DFT results

Experimentally, PbTiO3 (P4mm) has an electronic permittivity of 6.25. Experimentally, PbTiO3 (tetragonal, P4mm) has a refractive index of 2.75 (at 589 nm). Calculations on PbTiO₃ (#74) with PBEsol+U yield a one-third of the trace of the high-frequency dielectric tensor of 7.396 and a direction-averaged n(0) of 2.720.